Formula; System; Functional; Remark; Computed average energy of the lowest in-gap majority-spin Mn d state, referenced to the valence band maximum [eV]; Computed bottom of the lowest majority-spin Mn d level in the gap (above the valence band edge) [eV]; Computed top of the lowest majority-spin manganese d state in the gap, referenced to the valence band top [eV]; Filling of the lowest in-gap Mn d level (majority spin) [%]; Share on Mn of the lowest majority-spin Mn d level in the gap [%]
ZnO (P63mc) with Mn on 6.25% of the Zn sites (2.6×10²¹ cm⁻³); periodic array of neutral dopants, at the undoped r2SCAN lattice, no spin-orbit coupling; r2SCAN meta-GGA; "not checked against measurements; the valence band edge is ill-defined"; 0.070; 0.00; 0.18; 100; 69